Simulation summary

When the point defect Cu_Hf in baddeleyite-type hafnium oxide (total spin moment of 1 μB in the 0 charge state and 2 μB in the -1 charge state, with a metastable structure in the 0 charge state) is calculated with HISS (remark: the same atoms are lower as another defect; may be a broken-symmetry spin state; the spin is unsure; such values missed their lab check), the vertical emission energy if radiative (electron capture at charge 0) is 4.09 eV.

When the point defect Ti_i in 4H-silicon carbide (total spin moment of 1 μB in the +3 charge state and 2 μB in the +2 charge state) is calculated with DD-r²SCAN (remark: such values missed their lab check), the vertical emission energy if radiative (electron capture at charge +3) is 2.27 eV, the vertical photoionization energy (electron release from charge +2) is 3.09 eV, the vertical emission energy if radiative (hole capture at charge +2) is 0.41 eV and the vertical photoionization energy (hole release from charge +3) is 1.23 eV.

We ran r2SCAN on Au on Ga's site in wurtzite GaN (P63mc) (net spin 3 μB at charge +1 and 2 μB at charge 0) (remark: such energies were too low in their lab check) and found that its vertical emission energy if radiative (electron capture at charge +1) is 1.52 eV, its vertical photoionization energy (electron release from charge 0) is 2.31 eV, its vertical emission energy if radiative (hole capture at charge 0) is 0.06 eV and its vertical photoionization energy (hole release from charge +1) is 0.85 eV.

When the point defect Pd_Si in silicon-I (total spin moment of 0 μB in the 0 charge state and 1 μB in the -1 charge state) is calculated with DD-r²SCAN (remark: the spin is unsure; such values missed their lab check), the vertical emission energy if radiative (electron capture at charge 0) is 0.15 eV, the vertical photoionization energy (electron release from charge -1) is 0.44 eV, the vertical emission energy if radiative (hole capture at charge -1) is 0.71 eV and the vertical photoionization energy (hole release from charge 0) is 1.00 eV.

When interstitial Rh in α-Al2O3 (R-3c) (net spin 0 μB at charge +3 and 1 μB at charge +2, in a metastable form at charge +3) is calculated with HSE06 (remark: such energies were too low in their lab check), the vertical emission energy if radiative (electron capture at charge +3) is 3.16 eV, the vertical photoionization energy (electron release from charge +2) is 6.49 eV, the vertical emission energy if radiative (hole capture at charge +2) is 1.63 eV and the vertical photoionization energy (hole release from charge +3) is 4.96 eV.

When the point defect V_Si in beta-silicon nitride (#176) (total spin moment of 2 μB in the 0 charge state and 1 μB in the -1 charge state) is calculated with DD-r²SCAN (remark: such values missed their lab check), the vertical emission energy if radiative (electron capture at charge 0) is 4.19 eV, the vertical photoionization energy (electron release from charge -1) is 6.02 eV, the vertical emission energy if radiative (hole capture at charge -1) is 0.93 eV and the vertical photoionization energy (hole release from charge 0) is 2.76 eV.